Formula	Symmetry	Method	Correction by diffusion Monte Carlo to the cohesive energy [eV per atom]
CsKSe	Pnma	diffusion Monte Carlo on cohesion (with LDA's fixed nodes, against r2SCAN)	0.10
B3N3I2	Pc	diffusion Monte Carlo on cohesion (with LDA's fixed nodes, against r2SCAN+rVV10)	-0.06